Calculated properties

NiPtV6 [Pm-3], neutral Ni-on-Pt antisite (Ni_Pt), 32-atom supercell, referenced to the pure elements; PET-OMat-S (machine-learned potential); defect formation enthalpy ΔH_f 1.1 eV
Gd2CuO4 [I4/mmm]; DFT-PBEsol; DOS near E_F (about ±0.4 eV) 0.174 states/eV per atom; near-E_F spin polarization 33.62 %; largest local spin magnetic moment μ_spin 6.844 Bohr magnetons